Calculated properties

1. orthorhombic HfSi (Pnma), (111) slab, outer planes as cut: Si/Hf/Hf/Si at depths of 0.0/0.3/0.6/0.9 Å, axes: 6.9 × 3.8 × 5.2 Å: RPBE//rev-vdW-DF2 (remark: not checked against measurements) vacuum work function 3.9 eV
2. cubic Rh (Fm-3m), (401) slab, unreconstructed, vicinal to (100): LDA on rescaled PBEsol geometries (remark: not checked against measurements) vacuum work function 5.2 eV; vs expt.: Rh (fcc, Fm-3m): work function = 4.8 eV (photoelectric)
3. Cu(111) with Au in a quarter of its top layer: r2SCAN+rVV10 (remark: the added element's arrangement is assumed) vacuum work function 5.0 eV
4. CoSi (P213), (210) surface, outer planes as cut: CoSi/Co/Si/CoSi at depths of 0.0/0.2/0.3/0.4 Å: rev-vdW-DF2 (remark: not checked against measurements) vacuum work function 5.0 eV; vs expt.: CoSi (P213): work function = 4.87 eV (polycrystal)
5. orthorhombic TiSi (Pnma), (101) slab, outer planes as cut: Si/Si/TiSi/Ti at depths of 0.0/0.8/1.2/2.2 Å, axes: 6.5 × 3.6 × 5.0 Å: optB88-vdW//rev-vdW-DF2 (remark: not checked against measurements) vacuum work function 5.1 eV
6. orthorhombic ZrSi2 (Cmcm), (021) slab, outer planes as cut: Si/Zr/Zr/Si at depths of 0.0/0.7/0.9/1.6 Å, axes: 3.7 × 14.8 × 3.7 Å: r2SCAN+rVV10//rev-vdW-DF2 (remark: not checked against measurements) vacuum work function 3.9 eV; vs expt.: ZrSi2 (Cmcm): work function = 4.1 eV
7. Rh2Si (Pnma), (011) surface, outer planes as cut: Rh2/Si2/Si2/Rh2 at depths of 0.0/0.1/1.1/1.3 Å, axes: 5.5 × 3.9 × 7.4 Å: rev-vdW-DF2 (remark: not checked against measurements) vacuum work function 4.6 eV
8. monoclinic CuAl (C2/m), (310) slab, outer planes as cut: Cu/Al2/Al/Cu at depths of 0.0/0.4/0.5/0.9 Å, axes: 12.1 × 4.1 × 6.9 Å: r2SCAN+rVV10//rev-vdW-DF2 (remark: not checked against measurements) vacuum work function 4.6 eV